Task: estimate the r2SCAN with semicore states result for an O atom (bonded to 1 In, 1 Ga and 2 Zn at 1.86 to 2.51 Å) in InGaZnO4 quenched into the amorphous state at 3 K ps⁻¹ (defect-free, quenched sample 2) (remark: such values missed their lab check; a learned potential made the glass).
Answer: ¹⁷O C_Q -2.00 MHz

Q: What does r2SCAN meta-GGA give for an O atom (bonded to 4 Zn; 3.25 Å from the defect) at interstitial H (charge -1; as a hydroxyl; nearest metals Zn at 2.2 Å, Zn at 2.4 Å, Zn at 2.4 Å, Zn at 2.4 Å and Zn at 2.4 Å) in amorphous oxide of In and Zn in the atomic ratio 1:3 (remark: such values missed their lab check; a learned potential made the glass; it may ionize in a larger cell; metals trap two of the electrons, and in HSE06 such forms are almost never as stable as charge +1)?
A: The ¹⁷O C_Q is 2.00 MHz and the ηQ is 0.69.

Q: What does HSE06 on r2SCAN geometries give for an O atom (bonded to 1 Ga and 2 Zn; 3.35 Å from the defect) at interstitial H (charge -1; as H on metal; nearest metals Zn at 1.5 Å, In at 2.0 Å, In at 3.3 Å, Zn at 3.6 Å and In at 3.7 Å) in amorphous In-Ga-Zn-O (In:Ga:Zn = 1:1:2) (remark: such values missed their lab check; a learned potential made the glass; usually not the lowest form at this charge; includes a lasting rearrangement of the glass)?
A: The ¹⁷O C_Q is 6.68 MHz.

Task: estimate the r2SCAN meta-GGA result for an O atom (neighbours Ga at 1.81 Å (which has 4 O), Zn at 1.90 Å (5 O), In at 2.23 Å (6 O); 3.4 Å from the defect) at an O vacancy (charge 0; the missing O was bonded to 2 In and 1 Ga; nearest metals In at 1.7 Å, In at 2.3 Å, Ga at 2.4 Å, Ga at 3.1 Å and Zn at 3.5 Å) in amorphous In-Ga-Zn-O (In:Ga:Zn = 3:1:2) (remark: such values missed their lab check; a learned potential made the glass; it may ionize in a larger cell).
Answer: ¹⁷O C_Q 4.17 MHz and ηQ 0.34

Task: estimate the HSE06 on r2SCAN geometries result for an O atom (bonded to 3 In and 1 Ga; 3.30 Å from the defect) at interstitial H (charge -1; as a hydroxyl; nearest metals Ga at 2.5 Å, Ga at 2.6 Å, In at 2.7 Å, In at 2.7 Å and In at 2.8 Å) in amorphous In-Ga-Zn-O (In:Ga:Zn = 2:1:1) (remark: such values missed their lab check; a learned potential made the glass; metals trap two of the electrons, and in HSE06 such forms are almost never as stable as charge +1; includes a lasting rearrangement of the glass).
Answer: ¹⁷O C_Q -3.40 MHz

Q: What does HSE06 on r2SCAN geometries give for an O atom (bonded to 3 Ga; 3.04 Å from the defect) at an O vacancy holding one H (charge +1; as H on metal; the missing O was bonded to 3 Ga; nearest metals Ga at 1.8 Å, Ga at 1.8 Å, Ga at 2.6 Å, Ga at 3.1 Å and Ga at 3.4 Å) in amorphous Ga2O3 (remark: such values missed their lab check; a learned potential made the glass)?
A: The ¹⁷O C_Q is 6.38 MHz.

Q: What does r2SCAN meta-GGA give for an O atom (bonded to 3 In; 2.91 Å from the defect) at an O vacancy holding one H (charge +1; as H on metal; the missing O was bonded to 2 In, 1 Ga and 1 Zn; nearest metals In at 2.0 Å, In at 2.2 Å, Zn at 2.5 Å, Ga at 2.8 Å and Zn at 3.6 Å) in amorphous In-Ga-Zn oxide (In:Ga:Zn = 5:1:3) (remark: such values missed their lab check; a learned potential made the glass; the structure isn't a minimum in HSE06)?
A: The ¹⁷O C_Q is 4.96 MHz and the ηQ is 0.41.

Q: What does LAK on r2SCAN geometries give for an O atom (bonded to 4 In; 3.19 Å from the defect) at interstitial H (charge -1; as a hydroxyl; nearest metals Ga at 2.3 Å, Ga at 2.4 Å, Ga at 2.5 Å, In at 2.5 Å and In at 2.8 Å) in amorphous In-Ga-Zn-O (In:Ga:Zn = 2:3:1) (remark: such values missed their lab check; a learned potential made the glass; it may ionize in a larger cell; metals trap two of the electrons, and in HSE06 such forms are almost never as stable as charge +1; the sign means little, as η is near 1)?
A: The ¹⁷O C_Q is 1.88 MHz.